crystal	symmetry	system	functional	remark	ω_max(Γ) [cm-1]
LaY4Cu	P4/mmm	-	DFT-PBEsol	without LO-TO splitting	138
Cd2AsI	No. 122	-	DFT (r2SCAN)	without LO-TO splitting	246
Li2CrOCl5	Cm	-	DFT-PBEsol	without LO-TO splitting	1079
CsZnP	No. 187	-	PET-OMat-S+D3(BJ) (machine-learned potential)	without LO-TO splitting	308
HgBe4SSe4	R3m	-	DFT (r2SCAN)	without LO-TO splitting	616
Na2LiAlI4	I4/mmm	-	hybrid DFT (HSE06)	without LO-TO splitting	198
Rb2ZnF4	No. 139	on the lattice of Rb2CdF4	HSE12	without LO-TO splitting	412
Sn5MgS4Te2	No. 156	-	DFT-PBEsol	without LO-TO splitting	298
Mg2PN3	Cmc21	-1% biaxial strain in the (100) plane	DFT (r2SCAN)	without LO-TO splitting	1012
SrPdGe3	No. 107	at 5 GPa	SevenNet-0 (machine-learned potential)	without LO-TO splitting	216
BI3	No. 176	at 8 GPa	DFT (LDA)	without LO-TO splitting	730
CaPdZn6	No. 123	-	MACE-MPA-0 (machine-learned potential)	without LO-TO splitting	178